Calculated properties

Task: estimate the HSE06 on r²SCAN+rVV10 geometries result for a vacancy of O at the 180° domain wall on (010) in polar orthorhombic (Pca21) HfO2 (with the tetragonal pattern kept and the polar layers in register, at -1% biaxial strain across the polar axis, charge 0, defect at (0.25, 0.75, 0.25) of the non-polar parent's cell, 3-fold O site, one defect per 53 Å² of wall, wall moving with oxygen staying in its cation tetrahedron) (remark: not checked against measurements).
Answer: barrier for the wall to step through the defect (easier direction) 0.084 eV, barrier for the wall to step through the defect (harder direction) 0.084 eV, highest overall climb for the wall to pass the defect (easier direction) 0.266 eV, highest overall climb for the wall to pass the defect (harder direction) 0.267 eV and barrier for the same area of wall without the defect 0.193 eV